gaseous SnF4(NH2Me) was studied in PBE0-D3(BJ), where its min. d(Sn-F) (central atom–ligand) equals 1.896 Å, its longest Sn–F distance from central atom to ligand equals 1.913 Å, its distance from the central Sn to the ligand N atom equals 2.246 Å, its q(Sn) of the central atom, IAO equals 2.12 e and its q_Bader(Sn), central atom equals 2.70 e. gaseous SnF4(OMe2)⁻ (doublet, in loosely held pieces, anion of: (dimethyl ether)tetrafluorotin) was studied in ωB97X-D3(BJ), where its minimum internuclear distance r_min(Sn–F) equals 1.952 Å and its d(Sn–O) equals 4.887 Å. gaseous SnF4(C2H4)⁺ (doublet, in loosely held pieces, cation of: (ethylene)tetrafluorotin) was studied in ωB97X-D3(BJ), where its minimum internuclear distance r_min(Sn–F) equals 1.859 Å and its minimum internuclear distance r_min(Sn–C) equals 3.711 Å. Within ωB97X-D3(BJ), gaseous SnF4(PH3)⁻ (doublet, in loosely held pieces, anion of: tetrafluoro(phosphine)tin) is found to have a minimum internuclear distance r_min(Sn–F) of 1.952 Å and a d(Sn–P) of 4.174 Å.